Calculated properties

- threefold-coordinated In atom (two P neighbors, one O neighbor, one dangling bond) near the Al₂O₃/In-terminated InP(001) interface, in InP, 0.3 Å from the lower cation-terminated InP(001)/Al₂O₃ interface (no. 2): HISS (remark: one site in one model; one charge is only metastable; the same calculation in HSE06 failed its lab check on Si and SiC) thermodynamic charge-state transition energy (0/-1) from the valence band top of InP 1.92 eV
- zinc blende Ge₀.₅Si₀.₅, Pb atom occupying a Si lattice site, ordered structure, neutral charge state: HSE06 (partly with r2SCAN force constants) + T-matrix and Boltzmann transport (remark: the same calculation in r2SCAN missed its lab check; the real, disordered material conducts heat much less well) lattice heat conductivity for 1 × 10¹⁷ defects per cubic centimetre at 300 K 130 W/(m K), lattice thermal conductivity at 300 K for a defect concentration of 1 × 10¹⁸ cm⁻³ 116 W/(m K), lattice heat conductivity for 1 × 10¹⁹ defects per cubic centimeter at 300 K 86.2 W/(m K), phononic thermal conductivity at 300 K with 1 × 10²⁰ defects per cubic centimeter 41.4 W/(m K), lattice thermal conductivity (LTC) with 1 × 10^21 defects/cm^3 at T = 300 K 13.3 W/(m K)
- In₂O₃ in the amorphous phase, O atom (bonded to 3 In at 2.07 to 2.19 Å), non-defective cell, melt-quench realization 4: HSE06 on r2SCAN geometries (remark: such values missed their lab check; a learned potential made the glass) ¹⁷O QCC (C_Q) 6.29 MHz
- gas-phase reaction Cu(hfac)(py) → Cu(hfac) + pyridine, hfac: hexafluoroacetylacetonato, py: pyridine: PBE0-D3(BJ) initial-state Cu-N bond length for the ligand that is lost 1.888 Å, sum of Wiberg-Mayer bond orders to the leaving ligand 0.36, compliance-based force constant of the bond that breaks 175 N/m, Σq_Bader over the atoms of the leaving ligand, reactant state 0.13 e, non-ZPE-corrected dissociation energy to fragments in their unrelaxed geometries 190 kJ/mol